ordered Sc0.125Al0.875N in No. 8, substitutional B impurity at the N site, ordered alloy, Wyckoff position 2a, coordinated by 4 Al at an average distance of 1.94 Å
functional: r2SCAN
remark: the spin is unsure
number of singly occupied orbitals in the +6 charge state: 0.0
number of singly occupied orbitals in the +5 charge state: 1

gas-phase reaction AlHF2 + H2 → AlH2F + HF
functional: ωB97X-D3(BJ)
ΔS_rxn at 298 K and 1 bar: 19.5 J/(mol K)
change in zero-point energy on reaction: 7.5 kJ mol⁻¹

adsorbed BF + adsorbed H → adsorbed HF + adsorbed B over Pt(111)
functional: rev-vdW-DF2
remark: this method missed its lab check; the saddle is only one stage's, and another may be higher; DFT didn't follow the whole path
barrier height from the separately adsorbed reactants: 2.32 eV

initially bare Ru(10-10), after adsorbing 17.4 N per nm², reaction 1/2 N2(g) → N(surface), 0.92 nm² cell
functional: r2SCAN+rVV10
remark: this method missed its lab check; a rebuilt layer, which a real surface needn't reach; r2SCAN+rVV10's magnetism here may be an artefact
coverage-averaged reaction energy, 0 → this coverage: -0.18 eV
coverage-averaged reaction energy, 13.1 nm⁻² → this coverage: 0.34 eV

a-In–Ga–Zn–O with cation ratio In:Ga:Zn = 5:1:6, O atom (bonded to 3 In and 1 Zn; 3.22 Å from the defect) at an O vacancy holding one H (charge -1; as H on metal; the missing O was bonded to 2 In and 2 Zn; nearest metals Zn at 1.8 Å, In at 1.9 Å, In at 1.9 Å, Zn at 2.5 Å and Zn at 3.1 Å)
functional: r2SCAN
remark: such values missed their lab check; a learned potential made the glass; the structure isn't a minimum in HSE06; metals trap two of the electrons, and in HSE06 such forms are almost never as stable as charge +1
oxygen-17 quadrupolar coupling C_Q: 2.41 MHz
ηQ: 0.60

a-In–Ga–Zn–O with cation ratio In:Ga:Zn = 1:2:1, O atom (bonded to 1 In and 2 Ga at 1.83 to 2.21 Å), quenched structure 5, no defects
functional: HSE06 on r2SCAN geometries
remark: such values missed their lab check; a learned potential made the glass
oxygen-17 quadrupolar coupling C_Q: 4.70 MHz

gaseous Mo(NH2)4
functional: PBE0-D3(BJ)//ωB97X-D3(BJ)
E(triplet) − E(singlet): 23.0 kJ mol⁻¹

MoSi2 in I4/mmm, free-standing 2 nm diameter [110] nanowire, 106 atoms per repeat, as Mo36Si70
functional: RPBE on rescaled r2SCAN geometries
remark: functionals differ widely on its moments; its moments gain little, and may vanish with more k-points
Fermi-level DOS per atom: 0.367 states/(eV atom)